Calculated properties

Within PBEsol + a Boltzmann-Landauer line model, a polycrystalline θ-CuAl2 interconnect line with a 0.5 nm nonconducting liner (AR = 2 (depth/width), T = 295 K, fully diffuse walls (p = 0), grain size equal to line width) (remark: not checked against measurements; some of the line model's inputs missed their lab checks; the grain boundaries' resistance may not be converged) is found to have a resistance per unit length for a 8 nm wide trench of 2280 Ω/μm, a resistance per unit length for a 10 nm wide trench of 1160 Ω/μm, a resistance per unit length for a 15 nm wide trench of 360 Ω/μm, a resistance per unit length for a 20 nm wide trench of 163 Ω/μm and a resistance per unit length for a 50 nm wide trench of 15.9 Ω/μm. Within LAK + a Boltzmann-Landauer line model, a polycrystalline fcc Ag interconnect line with a 1 nm nonconducting liner (trench twice as deep as wide, 295 K, diffuse walls, grain length three times the conductor's width) (remark: not checked against measurements; some of the line model's inputs missed their lab checks; the grain boundaries' resistance may not be converged; the grain boundaries' resistance may depend on the cell) is found to have a resistance per unit length for a 12 nm wide trench of 384 Ω/μm. a polycrystalline RhAl (CsCl prototype) BEOL interconnect line with a 1 nm non-conducting liner (trench twice as deep as wide, 295 K, diffuse walls, grain length a third of the conductor's width) was studied in PBEsol + a Boltzmann-Landauer line model (remark: not checked against measurements; some of the line model's inputs missed their lab checks; the grain boundaries' resistance may not be converged), where its resistance per unit length for a 12 nm wide trench equals 5960 Ω/μm. a polycrystalline IrAl (CsCl prototype) BEOL interconnect line with a 1 nm non-conducting liner (trench twice as deep as wide, 295 K, diffuse walls, grain length a third of the conductor's width) was studied in LAK + a Boltzmann-Landauer line model (remark: not checked against measurements; some of the line model's inputs missed their lab checks; the grain boundaries' resistance may not be converged), where its resistance per unit length for a 12 nm wide trench equals 14400 Ω/μm.